Simulation summary

Mn substituting for Si in Mg2SiO4 in P-3m1 (1 in 6) was studied in SOGGA, where its net spin moment of the cell equals 2.999 μB and its largest spin moment on one atom equals 2.526 μB.
Within PBEsol, KAuCdS₂ in No. 13 (remark: without LO-TO splitting) is found to have a top optical phonon of 341 cm⁻¹.
Cr replacing Fe in FeCo₂NiB₄ in No. 6 (1 in 4) was studied in BEEF-vdW (remark: doubtful: it includes the strain energy of another functional's geometry), where its substitution energy equals 0.19 eV.
Within PBEsol, PtPd6Au2 in C2/m (remark: without LO-TO splitting) is found to have a top optical phonon of 205 cm⁻¹.
Within TASK, a neutral La vacancy in BaMgLa2O5 in Immm (45-atom cell) is found to have a calculated widest gap near the Fermi level of 3.759 eV and a calculated gap between filled and empty levels of 0.000 eV.
The neutral Zr vacancy in ZrTi₂Al₅ in No. 12 (32-atom cell) was studied in r²SCAN, where its density of states within about 0.4 eV of the Fermi level equals 0.513 states/eV per atom.
Within r²SCAN, Ge replacing Co in CuCoGaO₄ in No. 74 (1 in 4) (remark: not the ground state) is found to have a largest spin moment on one atom of 2.768 μB.
The neutral S vacancy (site 3 of 6) in a sheet of TaSn₃S₆Se₂ (36-atom cell) was studied in WC, where its density of states within about 0.4 eV of the Fermi level equals 0.252 states/eV per atom.